| crystal | symmetry | case | theory | remark | result |
|---|---|---|---|---|---|
| Sc2ZnAl3 | Pmm2 | - | r2SCAN | doubtful | electronic density of states near the Fermi level (within about 0.4 eV) 0.486 states/eV per atom |
| MoW2ZrS6Te2 | Imm2, no. 44 | - | rev-vdW-DF2 | - | electronic density of states near the Fermi level (within about 0.4 eV) 0.442 states/eV per atom |
| Ti3Mn3SiAs2 | P-62m, no. 189 | P substitutional on As, on 1 of 6 sublattice sites | r2SCAN | doubtful | electronic density of states near the Fermi level (within about 0.4 eV) 0.633 states/eV per atom; spin polarisation in the vicinity of the Fermi level -19.73 %; net spin magnetic moment per cell 22.72 μ_B; maximum site-projected spin moment 3.250 μ_B |
| Ni5B3 | Fmmm | - | BEEF-vdW | - | electronic density of states near the Fermi level (within about 0.4 eV) 0.492 states/eV per atom |
| copper gallium tin oxide (CuGaSn2O6) | R3, no. 146 | In substitutional on Sn (site 2 of 2), on 1 of 8 sublattice sites | PBEsol | - | electronic density of states near the Fermi level (within about 0.4 eV) 0.594 states/eV per atom |
| Cs2NbBr2I4 | I4/mmm, no. 139 | Ta substitutional on Nb, on 1 of 4 sublattice sites | PBEsol | - | electronic density of states near the Fermi level (within about 0.4 eV) 0.736 states/eV per atom |
| Cr3Si-type V3Ge | - | - | vdW-DF-cx | - | electronic density of states near the Fermi level (within about 0.4 eV) 1.297 states/eV per atom |
| yttrium manganese aluminum sulfide (YMnAlS4) | Imma, no. 74 | Sn substitutional on Al, on 1 of 4 sublattice sites | PBEsol | not the ground state | electronic density of states near the Fermi level (within about 0.4 eV) 0.166 states/eV per atom; spin polarisation in the vicinity of the Fermi level 43.48 %; net spin magnetic moment per cell 18.95 μ_B; maximum site-projected spin moment 4.198 μ_B |
| NiSnTe4 | P2/m | neutral Te vacancy (next to 2 Ni), 24-atom cell | HSE06 | - | electronic density of states near the Fermi level (within about 0.4 eV) 0.389 states/eV per atom |
| Ge2Si5C | Amm2, no. 38 | neutral interstitial O atom, 32-atom supercell | LDA | - | electronic density of states near the Fermi level (within about 0.4 eV) 0.093 states/eV per atom |
| Sc4IrAl3 intermetallic | Pmmm, no. 47 | - | PBEsol | - | electronic density of states near the Fermi level (within about 0.4 eV) 0.432 states/eV per atom |
| Pt4Zn2CdAl intermetallic | Amm2, no. 38 | - | PBEsol | doubtful | electronic density of states near the Fermi level (within about 0.4 eV) 0.236 states/eV per atom |
| copper ruthenium oxide (Cu2Ru3O8) | C2/m, no. 12 | - | r2SCAN | - | electronic density of states near the Fermi level (within about 0.4 eV) 0.472 states/eV per atom; spin polarisation in the vicinity of the Fermi level -35.80 %; maximum site-projected spin moment 1.161 μ_B |
| Ni2In3 intermetallic | P-3m1, no. 164 | Sc substitutional on Ni, 16.7% Sc-doped | PBEsol | - | electronic density of states near the Fermi level (within about 0.4 eV) 0.446 states/eV per atom |
| Sr2Pd4P3Sb | P-4m2, no. 115 | Pb substitutional on Sb, on 1 of 4 sublattice sites | WC | - | electronic density of states near the Fermi level (within about 0.4 eV) 0.502 states/eV per atom |
| CaPt2In intermetallic | P63/mmc, no. 194 | Cd substitutional on Ca, on 1 of 8 sublattice sites | PBEsol | - | electronic density of states near the Fermi level (within about 0.4 eV) 0.400 states/eV per atom |
| LaMn7O12 | Im-3 | neutral Mn vacancy (4-fold site), 40-atom cell | r2SCAN+rVV10 | - | electronic density of states near the Fermi level (within about 0.4 eV) 0.173 states/eV per atom; spin polarisation in the vicinity of the Fermi level 99.99 %; net spin magnetic moment per cell 49 μ_B; maximum site-projected spin moment 3.629 μ_B |
| Zr3RuZn2 intermetallic | P4/mmm, no. 123 | - | r2SCAN | - | electronic density of states near the Fermi level (within about 0.4 eV) 0.478 states/eV per atom; arithmetic mean of the Voigt and Reuss shear moduli 55.44 GPa; Hill-averaged Young's modulus 146.3 GPa; second-order elastic constant C11 204.7 GPa; second-order elastic constant C12 105.2 GPa; second-order elastic constant C13 108.3 GPa |
| Nb2Mo2S3Se5 | P3m1, no. 156 | Te substitutional on Se (site 2 of 5), on 1 of 15 sublattice sites | HSE06 | - | electronic density of states near the Fermi level (within about 0.4 eV) 0.357 states/eV per atom |
| nickel indium antimonide (Ni6InSb) | P-6m2, no. 187 | neutral interstitial H atom, 24-atom supercell | MS1 | - | electronic density of states near the Fermi level (within about 0.4 eV) 0.813 states/eV per atom |
| Mn2FePtNi4Pd4 | P1, no. 1 | - | WC | - | electronic density of states near the Fermi level (within about 0.4 eV) 0.808 states/eV per atom; spin polarisation in the vicinity of the Fermi level -28.10 %; maximum site-projected spin moment 3.806 μ_B |
| barium scandium zirconium oxide (Ba3Sc2ZrO9) | P-3m1, no. 164 | - | HSE06 | - | electronic density of states near the Fermi level (within about 0.4 eV) 0.592 states/eV per atom |
| A15 Nb3Rh | - | Cd substitutional on Rh, 25% Cd-doped | rMS-RPBEl | - | electronic density of states near the Fermi level (within about 0.4 eV) 0.959 states/eV per atom |
| Pt2NiAgCu8 intermetallic | P2/m, no. 10 | neutral interstitial C atom, 24-atom supercell | PBEsol | - | electronic density of states near the Fermi level (within about 0.4 eV) 0.340 states/eV per atom |